Computed values

With DFT (PBEsol), we obtain for Na3TaS2Se2 (Fmm2) a total (electronic + ionic) dielectric constant of 11.8.

With HISS, we obtain for KSeO4 (P-1) a lowest zone-centre optic mode frequency (negative when imaginary) of 63.83 cm-1.

Calculations on AcSBr (P4/nmm) (under uniaxial strain of +2.4% in the [001] direction) with DFT (r2SCAN) (remark: without LO-TO splitting) yield a maximum zone-center phonon frequency (no LO-TO splitting) of 251 cm-1.

With GFN1-xTB (tight binding), we obtain for Sn3Ge2Si (Imm2) (remark: without LO-TO splitting) a maximum zone-center phonon frequency (no LO-TO splitting) of 380 cm-1.

Calculations on Pt6AuMn (Fm-3m) with AM05 (remark: not the ground state) yield a magnetic moment of 0.62 μB/atom.

With r²SCAN+D3(BJ), we obtain for V3S4Se2 (P3m1) a calculated bandgap of 0.00 eV.

Calculations on TiMo3N4 (P-6m2) with DFT (LDA) yield a V/N of 9.6 Å^3/atom.

Calculations on BaSrSc4S4Se4 (C222) (at 4 GPa) with DFT (r2SCAN) yield a V/N of 26.1 Å^3/atom.

With MACE-MPA-0 (machine-learned potential), we obtain for Ca2O2Cl3 (C2/m) (remark: doubtful: it relaxed to a cell whose proportions differ from the given one's by over 8%; without LO-TO splitting) a maximum zone-center phonon frequency (no LO-TO splitting) of 1083 cm-1.

With DFT (PBEsol), we obtain for Pb3CdSTe3 (Amm2) an enthalpy of formation of -0.37 eV atom⁻¹.

Calculations on Ti5Ru (Cmmm) with DFT (r2SCAN) yield a lowest zone-centre optic mode frequency (negative when imaginary) of 120.7 cm-1.

Calculations on TiRh5 (Cmmm) with RPA@r²SCAN yield an enthalpy of formation of -0.39 eV atom⁻¹.

With HISS, we obtain for Ga4Al3P7 (R3m) a calculated bandgap of 2.37 eV.

Calculations on CdZn5SSe5 (Cm) with DFT (r2SCAN) yield a lowest zone-centre optic mode frequency (negative when imaginary) of 39.48 cm-1, a mean clamped-ion dielectric constant of 6.184 and a polarization-averaged long-wavelength refractive index of 2.487.

Calculations on PtPd2 (P-3m1) (+3% biaxial strain in the (0001) plane) with DFT (r2SCAN) yield an a-axis lattice constant of 2.844 Å, a c-axis lattice parameter of 6.610 Å, a D_calc of 14.63 g/cm3, a mean nearest-neighbor separation of 2.740 Å, a minimum distance from Pd to its nearest neighbors of 2.732 Å and a maximum first-shell Pd–neighbour separation r_max of 2.844 Å.

With TASK, we obtain for CdSnS2 (P63mc) a m_e* of 0.37 m₀.

Calculations on InMoO4F (C2/m) (+3% strain along [001], no Poisson relaxation) with DD-r²SCANH yield a calculated direct band gap of 7.531 eV.

Calculations on LaAgMg3In2 (P-4m2) with DFT (r2SCAN) yield a D_calc of 5.194 g/cm3, a mean nearest-neighbor separation of 2.942 Å, an a-axis lattice constant of 4.790 Å, a c-axis lattice parameter of 7.655 Å, a mean In–neighbor distance (11 nearest neighbors) of 3.218 Å and a mean Mg–neighbor distance (11 nearest neighbors) of 3.286 Å.

Calculations on Ti4RhAu7 (C2/m) with HISS yield a magnetic moment of 0.47 μB/atom.

With hybrid DFT (HSE06), we obtain for FeNi5 (Cmmm) a calculated bandgap of 0.00 eV.

Calculations on KNaMg2As2 (P4mm) with PET-OMat-S (machine-learned potential) yield a V/N of 25.7 Å^3/atom.

Calculations on HgIn2PbBr4 (C2/m) with hybrid DFT (HSE06) yield a m_e* of 0.37 m₀.

In experiments on unstrained MnGaGe (Cu2Sb type, P4/nmm), the ordered moment is 1.66 μB (for Mn, M(I) site). With hybrid DFT (HSE06), we obtain for MnGaGe (P4/nmm) (-3.6% (100) biaxial strain) an electronic DOS in a window of about ±0.2 eV centered on the Fermi energy of 0.238 states/eV per atom, a spin polarisation in the vicinity of the Fermi level of -12.87 % and a largest local spin magnetic moment μ_spin of 3.908 Bohr magnetons.

Calculations on MoAl (P63/mmc) with DFT (r2SCAN) yield an electronic DOS in a window of about ±0.2 eV centered on the Fermi energy of 0.609 states/eV per atom, an average electron speed at the Fermi level of 6.259 10⁵ m/s, an orientationally averaged unscreened plasma frequency of 6.778 eV, a free-carrier plasma energy in the ab plane of 6.527 eV, a c-axis unscreened plasma energy of 7.255 eV and an orientation-averaged ρλ product of 7.240 10⁻¹⁶ Ω m².

With DFT (PBEsol), we obtain for MgZnS2 (R3m) (-4.5% (0001) biaxial strain) a strain-induced change in total energy of 36.38 meV/atom and a mean in-plane normal stress in the tension-positive convention of -6.263 GPa.

Calculations on TiW2C2 (Immm) (on the lattice of TiNb2C2) with hybrid DFT (HSE06) yield an electronic DOS in a window of about ±0.2 eV centered on the Fermi energy of 0.363 states/eV per atom.

Calculations on Pb3HgSe2Te2 (R3m) with GFN1-xTB (tight binding) yield a lowest zone-centre optic mode frequency (negative when imaginary) of 49.81 cm-1.

Calculations on Zr2GeN (P63/mmc) with r²SCAN+rVV10 yield a V/N of 15.8 Å^3/atom.

With LC-ωPBE, we obtain for Sr2CoZnO2Se2 (P3m1) (under uniaxial strain of -1% in the [11-20] direction) (remark: not the ground state) a calculated bandgap of 7.33 eV.

Calculations on SiGeO4 (Cc) ((001) plane strained biaxially by +1.6%, remaining dimensions unchanged) with hybrid DFT (HSE06) yield a calculated direct band gap of 6.608 eV.

Calculations on Tl2HSI (P4mm) with DFT (PBEsol) yield a m_e* of 0.33 m₀.

Calculations on HgZn4S2Se3 (R3m) with MACE-MPA-0 (machine-learned potential) yield a VRH shear modulus G of 23.67 GPa, a Young's modulus (Voigt–Reuss–Hill average) of 62.32 GPa, a single-crystal elastic constant C11 of 93.88 GPa, a single-crystal elastic constant C12 of 39.43 GPa, a single-crystal elastic constant C13 of 33.15 GPa and a single-crystal elastic constant C33 of 110.2 GPa.